Computed values

An O atom (bonded to 2 In and 2 Ga; 3.29 Å from the defect) at an O vacancy (charge 0; the missing O was bonded to 1 In, 1 Ga and 1 Zn; nearest metals Ga at 1.5 Å, Zn at 1.8 Å, In at 1.8 Å, In at 3.4 Å and Zn at 3.4 Å) in amorphous InGaZnO4 quenched at 3 K/ps was studied in r2SCAN (remark: such values missed their lab check; a learned potential made the glass; the sign means little, as η is near 1), where its NQCC C_Q for ¹⁷O equals -2.74 MHz and its asymmetry parameter η of the electric field gradient tensor equals 0.94.